ordered FeSe0.5Te0.5 in P-6m2, (11-20) slab, film thickness 6.0 Å by DFT-PBE -> mean distance to the nearest neighbour 2.341 Å, distance between the film's outermost nuclei 6.178 Å, shortest distance between two atoms 2.201 Å
AlCu in P4/mmm by DFT-r2SCAN -> density of states within about 0.2 eV of the Fermi level 0.324 states/eV per atom
t-zirconia by DFT (LDA) -> calculated smallest direct gap 4.079 eV; vs expt.: ZrO2 (tetragonal, P42/nmc): smallest direct gap 5.87 eV (film, nanostructure, 5 nm layers in Al2O3 nanolaminate, Al2O3 absorption subtracted, optical transmission and reflection)
Al3Ge in P63/mmc by MACE-MPA-0 (machine-learned potential) -> formation energy 0.11 eV/atom
Cd3S2Te in C2/m by optB88-vdW -> calculated band gap 0.00 eV
Ti5Ge3 in P63/mcm, neutral C interstitial, 32-atom cell by DFT-PBEsol -> largest shift of a host atom 0.111 Å
ErLaO3 in P3m1, (11-20) slab, film thickness 3.8 Å by DFT-PBE -> largest spin moment on one atom 2.838 μB
B2 RuAl in Pm-3m, (110) surface, 10.6 Å film by DFT-PBEsol (remark: doubtful: it includes the strain energy of another functional's geometry) -> surface energy 2.53 J/m2